bare Cu(111) vs. hydroxylated monoclinic ZrO2(-111) (4.5 bridging OH nm⁻²), initial uptake of tetrakis(tert-butoxo)hafnium with no inhibitor, gas-phase precursor at a pressure of 10 Pa; transition-state theory on rev-vdW-DF2//r2SCAN+rVV10 (no better than guessing on published processes) (remark: this method missed its lab check on sticking probabilities; first steps on ideal surfaces, not a film's selectivity; the limits are for a further step that takes 1 s or no time; this approach missed its lab check on selectivity); lower limit of log10 of the uptake-rate ratio Cu(111)/ZrO2 at 250 °C -7.8; lower limit of log10 of the uptake-rate ratio Cu(111)/ZrO2 at 350 °C -9.7; upper limit of the log10 uptake-rate ratio Cu(111)/ZrO2 at 250 °C -4.9; upper limit of the log10 uptake-rate ratio Cu(111)/ZrO2 at 350 °C -5.4